single Ar atom inserted into amorphous Ti₃₅Si₂₂N₄₃, mean over cells, without zero-point energy | RPBE on rescaled r²SCAN geometries (remark: not checked against measurements; leaves out a cell with no converged saddle; for H in metallic glasses such barriers are mostly above the measured ones; a learned potential made the glass) | apparent activation energy of Ar permeation per atom, gas-phase reference 7.47 eV